Crystal; Symmetry; System; Functional; Remark; Isotropic ¹⁷O HFCC [MHz]; ¹⁷O anisotropic hfi parameter (A∥ − a)/2 [MHz]
InGaZnO4; P2/m; interstitial Ga, Ga and Zn ordered in rows, charge +2, spin 1/2, about Cs symmetry, nucleus: O with 1 Zn at 2.04 Å and 3 In at 2.10 to 2.16 Å, 2.1 Å from the atom with the most spin, mean of 2 alike; r2SCAN on HSE06 geometries; "this charge is never the stable one; in a test radical the isotropic part was over 25% off the all-electron value"; -70.1; -11.5